Simulation summary

Nb₃I₆F in No. 64; r²SCAN+rVV10; bulk elastic modulus 15 GPa